DFT results

Ni7Sn (space group P-6m2, #187), -3.6% biaxial strain in (0001), no Poisson relaxation by SCAN+rVV10 → net magnetization 0.42 μB per atom